DFT results

We ran HSEsol, of the electrons alone, at long wavelengths on Ga3AlAs4 (I-42m) and found that its linear birefringence is 0.001 and its real part of the refractive index is 3.175.
We ran r2SCAN meta-GGA on HfW3O8 (P3m1) and found that its G-modulus is 119 GPa and its elastic modulus (E) is 301 GPa.
We ran r2SCAN meta-GGA on IrPd6Ge (Fm-3m, cubic) and found that its volume is 15 Å^3/atom.
We ran r2SCAN meta-GGA on BaSbTe3 (P2_1/c, monoclinic) and found that its magnetic moment per atom is 0.0 μB per atom.
We ran strained cells' stresses (r2SCAN) on NaCu3TiSe4 (Cm) and found that its longitudinal elastic constant c_l (input to AMSET) is 70 GPa.
We ran r2SCAN meta-GGA on Sc2ZrC4 (P4/mmm, tetragonal) and found that its G-modulus is 81 GPa and its elastic modulus (E) is 209 GPa.
When a LuPtSn(30-32) slab (P-62m, hexagonal) is calculated with r2SCAN meta-GGA, the γ_surf is 1.2 J/m^2.
When Ni2VO4F (C2/c, monoclinic) is calculated with r2SCAN+U, the volume is 12 Å^3/atom.
We ran PBEsol with the coupling to phonons, with spin-orbit coupling on Nb6Bi (P4/nmm, tetragonal) and found that its Sommerfeld coefficient with SOC is 38.64 mJ/(mol K²).
When Ba2SiSb4 (C2/m) is calculated with HSE06 hybrid DFT (remark: without spin-orbit coupling), the theoretical energy gap is 0.1 eV.
We ran r2SCAN meta-GGA on a SnGeSi2(101) slab (I-42d, tetragonal) and found that its γ_surf is 1.2 J/m^2.
When MgTa2O4 (Pnnm, orthorhombic) is calculated with r2SCAN meta-GGA, the magnetic moment per atom is 0.0 μB per atom.